First-principles data

r2SCAN meta-GGA predicts that the (20-1) surface plane of Zn3Al2S6 (C2) has a surface energy per unit area of 0.6 J/m^2.
r2SCAN meta-GGA predicts that Pt on InAlP2(110) has a specific interface energy γ_i of -1.68 J/m^2.
r2SCAN+rVV10 gives Pm-3m Ca3BiN(100) on P21 HfZrO4(001) [ferroelectric hafnia (100)] a work of separation of 1.83 J/m^2, a minimum atom–atom distance between film and substrate of 1.95 angstrom and an interface dipole barrier of -1.14 eV.
r2SCAN+rVV10 with HSE06 band edges predicts that Fdd2 Ag2O3(010) on F-43m AlP(100) has a valence-band edge of the film above that of the substrate of -0.811 eV and a conduction-band edge of the film above that of the substrate of -1.38 eV.